Calculated properties

At the DFT-r2SCAN level, Ir6GaAl5 (Cmmm) shows a lowest plasmon energy ħω_pl of 20.02 eV and a hyperbolic bandwidth of 0.00 eV.

According to DFT-r2SCAN, DyCoC2 (Amm2) has a lowest plasmon energy ħω_pl of 16.21 eV and a hyperbolic bandwidth of 0.27 eV.

According to r2SCAN+rVV10, EuMnBi2 (I4/mmm) has a lowest plasmon energy ħω_pl of 12.41 eV and a hyperbolic bandwidth of 0.39 eV.

At the DFT-r2SCAN level, BaPd2Sb2 (P4/nmm) shows a lowest plasmon energy ħω_pl of 11.93 eV.

According to r2SCAN+rVV10, BaSrPtZn (R3m) has a lowest plasmon energy ħω_pl of 2.81 eV and a spectral width of the transmission window above the plasmon of 0.00 eV.

At the DFT-r2SCAN level, Ta2V3B6 (Cmmm) shows a lowest plasmon energy ħω_pl of 23.92 eV and a hyperbolic bandwidth of 0.00 eV.

At the DFT-r2SCAN level, Ta3Ni2Si (Fd-3m) shows a lowest plasmon energy ħω_pl of 19.26 eV.

According to DFT-r2SCAN, PtPb4 (P4/nbm) has a lowest plasmon energy ħω_pl of 11.86 eV and a hyperbolic bandwidth of 0.00 eV.

According to DFT-r2SCAN, ErNi2Ge2 (I4/mmm) has a lowest plasmon energy ħω_pl of 16.42 eV.

According to DFT-r2SCAN, ordered Hf0.5Zr0.5W2 (F-43m) has a lowest plasmon energy ħω_pl of 12.14 eV.

At the DFT-r2SCAN level, LaNi2Ge2 (I4/mmm) shows a lowest plasmon energy ħω_pl of 14.09 eV and a hyperbolic bandwidth of 0.00 eV.

At the DFT-r2SCAN level, Nb5W2 (I4/mmm) shows a lowest plasmon energy ħω_pl of 11.55 eV.

According to DFT-r2SCAN, L12 Fe3Pt (Pm-3m) has a lowest plasmon energy ħω_pl of 23.07 eV.

At the DFT-r2SCAN level, Pt2TiAl (Pmmn) shows a lowest plasmon energy ħω_pl of 13.29 eV and a hyperbolic bandwidth of 0.00 eV.

At the DFT-r2SCAN level, SmRe4Si2 (P42/mnm) shows a lowest plasmon energy ħω_pl of 19.57 eV and a hyperbolic bandwidth of 0.00 eV.

At the DFT-r2SCAN level, NiAs-type palladium monotelluride shows a lowest plasmon energy ħω_pl of 13.23 eV and a hyperbolic bandwidth of 0.00 eV.

According to DFT-r2SCAN, Hf3S4 (Cmmm) has a lowest plasmon energy ħω_pl of 20.95 eV and a hyperbolic bandwidth of 0.00 eV.

At the DFT-r2SCAN level, Ac2PtZn3 (Pmm2) shows a lowest plasmon energy ħω_pl of 11.13 eV.

According to DFT-r2SCAN, Ta4W (I4/m) has a lowest plasmon energy ħω_pl of 20.61 eV and a hyperbolic bandwidth of 0.00 eV.

At the DFT-r2SCAN level, shandite-type Ni3In2S2 shows a lowest plasmon energy ħω_pl of 15.59 eV and a hyperbolic bandwidth of 0.00 eV.

According to DFT-r2SCAN, CaRuZn (Imma) has a lowest plasmon energy ħω_pl of 13.39 eV.

According to DFT-r2SCAN, Mn3P (I-4) has a lowest plasmon energy ħω_pl of 19.81 eV and a hyperbolic bandwidth of 0.00 eV.

According to DFT-r2SCAN, YRe2 (P63/mmc) has a lowest plasmon energy ħω_pl of 9.78 eV and a hyperbolic bandwidth of 0.00 eV.

At the DFT-r2SCAN level, EuPd3B (Pm-3m) shows a lowest plasmon energy ħω_pl of 12.31 eV.